Computed values

[DFT-LDA] Al₂CS(112̄0) (space group R3m), 5.2 Å thick (remark: doubtful: it includes the strain energy of another functional's geometry): surface energy per unit area = 1.60 J m⁻²
[PBE+U] rutile-type vanadium(II) fluoride(001), 4.9 Å thick (remark: doubtful: it includes the strain energy of another functional's geometry): surface energy per unit area = 1.10 J m⁻²
[vdW-DF] AlScGaN₃(110) (space group I4mm), 4.3 Å thick (remark: doubtful: it includes the strain energy of another functional's geometry): surface energy per unit area = 0.92 J m⁻²
[PET-MAD-S 1.6 (machine-learned potential)] GaAl(100) (space group Cmmm), 6.1 Å thick: surface energy per unit area = 0.70 J m⁻²
[PBE+D3(BJ)] sinoite (disilicon dinitride oxide), (110) surface, 18.9 Å thick (remark: doubtful: it includes the strain energy of another functional's geometry): surface energy per unit area = 2.04 J m⁻²
[GGA-PBE] PbSbO₂Br(100) (space group I4mm), 5.9 Å thick: surface energy per unit area = 0.37 J m⁻²
[PET-MAD-S 1.6 (machine-learned potential)] Zr₃Ga₂(100) (space group P4/mbm), 14.5 Å thick: surface energy per unit area = 2.09 J m⁻²
[PET-OMAD-S (machine-learned potential)] Ga₄PAs₂Sb(010) (space group Cm), 4.1 Å thick: surface energy per unit area = 0.54 J m⁻²